PBEsol predicts that B<sub>5</sub>N<sub>2</sub>P<sub>2</sub>As (Imm2) (remark: without LO-TO splitting) has a top zone-centre optical mode of 920 cm⁻¹.